Compound, Space group, Case, Method, Remark, Result
atomic O coadsorbed with Cp on Rh(211) (Cp preadsorbed at 1.7 per nm²), -, lateral cell area: 1.78 nm², r²SCAN+rVV10//rev-vdW-DF2, the same calculation in rev-vdW-DF2 missed its lab check on clean surfaces; the search may have missed a lower arrangement of the layer; the slab's lower magnetic state isn't used, "E_f (vs. H₂O(g), H₂(g)) 0.03 eV"
the gas-phase dissociative electron attachment e⁻ + Ru(CO)3(N2) → Ru(CO)2(N2)⁻ + CO, -, -, B2GP-PLYP-D3(BJ)//ωB97X-D3(BJ), not checked against measurements, thermodynamic energy threshold E_thr at 0 K 0.10 eV
bare monoclinic-phase HfO₂ (1̄11) substrate, -, "F atom (bonded to Hf of the surface) of reacted XeF2 (split into Xe (on Hf) and 2 × F (on Hf)), surface coverage 0.76 nm⁻²", HSE06 ΔSCF on r²SCAN+rVV10 geometries, "its lab check passed, but had no case like this; other products may be lower", "F 1s BE (vs. E_vac of the adsorbate-free surface, one-point calibration to experiment) 688.82 eV"
the gas-phase dissociation HfCl(NH2)⁺ → Hf(NH2) + Cl⁺, -, -, ωB97M-V//ωB97X-D3(BJ), not checked against measurements, fragmentation energy at 0 K 11.21 eV
"amorphous multicomponent oxide with In, Ga and Zn cations in a mole ratio of 1:1:4", -, "In atom (bonded to 5 O; 3.76 Å from the defect) at an O vacancy holding one H (charge -1; as H on metal; the missing O was bonded to 1 Ga and 2 Zn; nearest metals Zn at 1.6 Å, Zn at 1.7 Å, Zn at 2.1 Å, Zn at 2.2 Å and Zn at 3.3 Å)", r2SCAN meta-GGA, "such values missed their lab check, which had only other elements; a learned potential made the glass; it may ionize in a larger cell; metals trap two of the electrons, and in HSE06 such forms are almost never as stable as charge +1; includes a lasting rearrangement of the glass; the sign means little, as η is near 1", ¹¹⁵In quadrupolar coupling constant C_Q -116 MHz; quadrupolar asymmetry parameter η_Q 0.90
H_i near the Si₃N₄/GaN interfaces (polar faces of GaN), -, "5.4 Å into the GaN from interface 2, the N face, (000-1), of GaN against Si3N4, bonded to 1 Ga + 1 N at charge +1, bonded to 3 Ga at charge -1", HSE06 hybrid DFT, one site in one model; this method missed its lab check; includes rebonding, "offset ΔQ of the potential energy minima in the configuration coordinate diagram, +1/-1 7.0 amu^½ Å"
N vacancy with added F near the interface of SiO2 on the polar faces of GaN, -, "distance from interface 1 1.3 Å, within GaN, (0001) Ga-face in contact with SiO₂", HSE06 hybrid DFT, one site in one model; its depth differs with its charge; this method missed its lab check, thermodynamic charge-state transition energy (+2/0) from the valence band top of GaN 2.12 eV
gas-phase reaction GaMe(NMe2)2 → Ga(NMe2)2 + Me, -, -, ωB97M(2)//PBE0-D3(BJ), not checked against measurements, bond strength as the dissociation enthalpy at T = 298 K 327.2 kJ mol⁻¹
"amorphous multicomponent oxide with In, Ga and Zn cations in a mole ratio of 2:1:2", -, "Zn atom (bonded to 4 O; 3.24 Å from the defect) at interstitial H (charge -1; as a hydroxyl; nearest metals Zn at 2.6 Å, In at 2.7 Å, In at 2.7 Å, Zn at 2.9 Å and In at 2.9 Å)", r2SCAN meta-GGA, "not checked against measurements; a learned potential made the glass; it may ionize in a larger cell; metals trap two of the electrons, and in HSE06 such forms are almost never as stable as charge +1; without the cell's charged background, about 0.2 eV higher per unit of positive charge; with the core hole its sign may differ", "Zn 1s BE shift (initial state only) vs. mean Zn BE of the defect-free film -0.19 eV; ΔE_B(Zn 1s, initial state) with respect to the same site in the defect-free cell -0.03 eV"
Si–H bond scission by OH⁻(aq) in the SiGeSn model cluster Si(SiH₃)(SnH₃)(OH)–H, -, "3 added explicit waters, c(etchant) = 1 mol/L, along the associative path", ωB97M-V/SMD//B3LYP-D4, this method missed its lab check, ΔE_elec of the product complex vs. separated reactants -132.7 kJ mol⁻¹
"Si(100)-(2×1), with one Cl on each dimer atom", -, "reaction AsH3 → AsH2* + H* (opening one of the surface's Si-Si bonds), 1.18 nm² cell", optB88-vdW//r²SCAN+rVV10, r2SCAN+rVV10 missed its lab check on barriers, E_a from the adsorbed state 1.99 eV; ΔE_TS (vs. separated reactants) 1.80 eV
polar o-phase (Pca21) Hf₀.₅Zr₀.₅O₂ (101) film with 8 layers of metal ions and vacuum on both sides, -, "spontaneous polarization along c, Hf/Zr/Hf/Zr plane sequence, top and bottom surfaces each with 5 H₂O added per 37 Å²", r²SCAN+rVV10, not checked against measurements, average cation–OH bond length for 3-fold coordinated OH on the positive polar surface 2.27 Å; mean Bader charge on OH bonded to 3 cations at the positive polar face -0.69 e; mean Bader charge of H2O bound to no cations (at the polarization's positive face) -0.01 e; average length of the bond from H₂O to its 1 coordinating metal ion at the positive polar termination 2.26 Å; mean net charge from Bader analysis of H₂O with 1 cation neighbour on the polarisation's positive face -0.01 e
reaction of [Co(H₂O)₆]²⁺ with C₃H₁₀N₂ in water to give [Co(C₃H₁₀N₂)(H₂O)₄]²⁺ and 2 H₂O, -, "ligand, in any protonation state: 1,3-diaminopropane", r²SCAN-D4/SMD//B3LYP-D4 with 12 explicit outer waters, the same calculation in ωB97M-V/SMD missed its lab check; the method's mean absolute error on like measurements is 1.9 log units, log10 K_assoc at T = 25 °C 9.2
amorphous SiBCN with 8% H (modelled as Si28B24N54C8H10), -, "reaction Si-C + H2O → Si-OH + H-C of one molecule with one Si-C bond, at one 2.01 Å bond picked as typical, with the attacked Si bonded to 2 N and 2 C, and the leaving C to 4 Si at angles of 91°, 115° and 117° to the bond, before the molecule comes", r²SCAN+rVV10, the glass is a bond-switching model, QTAIM charge of the attacked Si center 2.88 e; Bader effective charge of the departing C atom -2.67 e
clean NiAl(110) surface, -, "C atom (bonded to H, N and 2 C; one of 2 alike) of intact adsorbed SiH3(NiPr2), surface coverage 1.08 nm⁻²", RPBE ΔSCF on r²SCAN+rVV10 geometries, "its lab check passed, but had no case like this; partly dissociated, with a bond stretched by over 18%; the hole is probably overscreened in this small cell", C 1s core-level binding energy relative to E_F (calibrated against one experimental peak) 285.71 eV
originally adsorbate-free β-Si₃N₄(101̄0) with 1.5 × 10¹⁴ N atoms/cm² each replaced by 3 Cl, -, "removal of one surface atom as SiCl4(g), A = 1.32 nm² per surface cell", r²SCAN+rVV10, "not checked against measurements; a rebuilt layer, which a real surface needn't reach; an upper bound", "removal energy at the easiest site found, with any ligands taken from the surface 9.51 eV"
3C-SiC, F-43m, Ba on C's site, HSE06 hybrid DFT, -, Ba–Si nearest-neighbour bond length for charge +1 2.76 Å; off-centre displacement of the Ba atom at charge +1 0.03 Å
amorphous SiO₂ with 4.1 OH/nm², -, "reaction O-H* + MoOF4 → O-MoOF3* + HF at a full inhibitor layer of bis(dimethylamino)dimethylsilane (bound by SiMe2(NMe2)2 + H* → SiC4H12N* + C2H7N; 2.1 per nm²), less one molecule per cell,, 10 Pa gas pressure, 1.45 nm² cell", transition-state theory on HSE06-D3(BJ)//r²SCAN+rVV10, not checked against measurements; one patch of a glass that a learned potential made; the reference layer relaxed to a lower form; the slab has a lower form; with estimated vibrations, "lg(k_rev/s⁻¹), T = 400 °C 10.7; activation energy from the local Arrhenius slope for gaseous product desorption at 400 °C 0.36 eV; log10 of the rate coefficient for desorption of the gaseous product in s⁻¹ at 400 °C 12.4; log10 of the reaction probability per surface collision at 400 °C -5.2"
the gas-phase reaction Ru(C2H5)Cp(CO)2 + SiF(OSiH3)3 → RuCpF(CO)2 + Si(OSiH3)3(CH2CH3), -, second reactant: a molecular model of a fluoride; surface modeled: silica, r²SCAN-D4//ωB97X-D3(BJ), "not checked against measurements; part of the path wasn't followed, so the barrier may be higher", enthalpy barrier at 298 K with respect to the free reactants on the singlet potential energy surface 196.3 kJ mol⁻¹
low-density amorphous InGaZnO₄ (4.75 g/cm³), -, "O atom (neighbours Ga at 1.84 Å (which has 4 O), In at 2.12 Å (5 O), In at 2.13 Å (6 O)), no defects, quench #3, broadening = 1 eV, energy calibrated to expt. ZnO peak", r²SCAN with half a core hole, not checked against measurements; a learned potential made the glass, peak absorption cross section at the oxygen K edge (1st peak out of 2) 0.94 Mb; cross section at the 2nd of 2 maxima in the O K-edge NEXAFS 1.15 Mb
the reaction Ru(CO)* → Ru* + CO* on Ru(10-11), -, -, r²SCAN+rVV10//rev-vdW-DF2, this method puts whole depositions too far uphill, ΔE_rxn (species adsorbed separately) -0.01 eV
"amorphous multicomponent oxide with In, Ga and Zn cations in a mole ratio of 2:1:1", -, "O atom (bonded to 2 In and 1 Ga; 3.91 Å from the defect) at interstitial H (charge -1; as H on metal; nearest metals Zn at 1.6 Å, Ga at 1.8 Å, In at 3.0 Å, In at 3.2 Å and Zn at 3.3 Å)", r2SCAN meta-GGA, "not checked against measurements; a learned potential made the glass; usually not the lowest form at this charge; without the cell's charged background, about 0.2 eV higher per unit of positive charge; with the core hole its sign may differ", "O 1s BE shift (initial state only) vs. mean O BE of the defect-free film 0.33 eV; ΔE_B(O 1s, initial state) with respect to the same site in the defect-free cell -0.05 eV"
interstitial H in amorphous In-Ga-Zn oxide (In:Ga:Zn = 2:1:3), -, mean over sites, DD-PBE0, a learned potential made the glass; not checked against measurements, "lowest single-hop oxygen-to-oxygen proton migration barrier, charge +1 0.56 eV"
the gas-phase dissociative electron attachment e⁻ + Co(MeCp)(CO) → Co(CO) + MeCp⁻, -, -, r²SCAN-D4//ωB97X-D3(BJ), not checked against measurements, thermodynamic energy threshold E_thr at 0 K 2.29 eV
adsorbate-free Ir(111), -, "C atom (bonded to 3 H and N; one of 8 alike) of intact adsorbed Ti(NMe2)4, surface coverage 0.98 nm⁻²", r²SCAN ΔSCF on r²SCAN+rVV10 geometries, "its lab check passed, but had no case like this", C 1s core-level binding energy relative to E_F (calibrated against one experimental peak) 285.22 eV
Mo(321) with adsorbed MoOI₂, -, -, detailed balance with unit sticking on r²SCAN+rVV10//rev-vdW-DF2, "the same calculation in rev-vdW-DF2 missed its lab check on binding energies; a bond is so stretched that an adsorbate may be little more than its pieces; some starts fell apart, so it may be short-lived", log10(k_des/s⁻¹) at 200 °C -63.8; log10(k_des/s⁻¹) at 300 °C -49.4; log10(k_des/s⁻¹) at 400 °C -39.4
monoclinic Al₈Mo₃, C2/m, "r2SCAN-relaxed structure, b < a < c", r2SCAN meta-GGA, "its Fermi surface is small, so slight doping could change this greatly; it has a gap, or nearly one, in some functional, so may be no metal", "product of bulk resistivity and electron mean free path ρ_0λ (constant λ, conductivity averaged over directions) 454 ×10⁻¹⁶ Ω m²"
gaseous Pb(OH)2⁻, -, "doublet, anion of: dihydroxolead", ωB97X-D3(BJ), -, vibrational zero-point energy 0.651 eV; lowest harmonic vibrational wavenumber 49 cm-1; ω_max (harmonic) 3868 cm-1
"amorphous multicomponent oxide with In, Ga and Zn cations in a mole ratio of 2:2:1", -, metal atom (of those within 4 Å) whose 1s level changes most at interstitial H (charge +1), HSE06 on r²SCAN geometries, "such values missed their lab check, which had only other elements; a learned potential made the glass; some sites include a lasting rearrangement of the glass", "mean magnitude of the ¹¹⁵In quadrupolar coupling constant C_Q over 11 sites where that atom is In 256 MHz; magnitude of the ¹¹⁵In NQCC C_Q, lowest of 11 In-occupied sites 119 MHz; magnitude of the ¹¹⁵In NQCC C_Q, highest of 11 In-occupied sites 396 MHz; SD (1σ) of abs(C_Q) for ¹¹⁵In over 11 In sites 100 MHz; unsigned ¹¹⁵In QCC (C_Q), avg. of the 7 sites with In–O CN of 5 263 MHz; unsigned ¹¹⁵In QCC (C_Q), avg. of the 4 sites with In–O CN of 6 244 MHz"
amorphous indium-zinc oxide (1:1 In:Zn), -, "O atom (bonded to 3 In and 1 Zn; 3.56 Å from the defect) at interstitial H (charge +1; as a hydroxyl; nearest metals Zn at 2.5 Å, Zn at 2.6 Å, Zn at 2.6 Å, Zn at 2.7 Å and Zn at 2.7 Å)", HSE06 on r²SCAN geometries, such values missed their lab check; a learned potential made the glass; the structure isn't a minimum in HSE06; includes a lasting rearrangement of the glass, ¹⁷O NMR quadrupolar coupling parameter C_Q 3.58 MHz
cubic diiridium phosphide, Fm3̄m, -, RPBE, not checked against measurements; the lattice has imaginary phonons at 295 K in one or more functionals, "specific Sharvin conductance, (001) plane 0.778 ×10¹⁵ S/m²; specific Sharvin conductance, (110) plane 0.801 ×10¹⁵ S/m²; specific Sharvin conductance, (111) plane 0.821 ×10¹⁵ S/m²; direction-averaged specific Sharvin conductance 0.798 ×10¹⁵ S/m²"
Si-terminated fluorite CoSi2(111) with one surface Co vacancy per cell, -, "as-cut spacing of 0.77 Å from the top layer to the (Co) layer below, A = 147 Å² per surface cell", PBEsol + Boltzmann transport, the same calculation in r2SCAN missed its lab check on pure metals, "1 − p, with p the Fuchs specularity parameter (0 for specular reflection) 0.644; (ρ − ρ_bulk)·d per surface of a thick film 11.96 μΩ cm nm; diffuse scattering cross section per defect 45.4 Å²; rise in ρd above the clean-surface value, normalised to one defect per nm² 8.44 μΩ cm nm"